Computed values

Pd2Au5Zn intermetallic [#55], Li_{Au} (site 2 of 3), 10% Li / rSCAN / density of states within about 0.4 eV of the Fermi level 0.243 states/eV per atom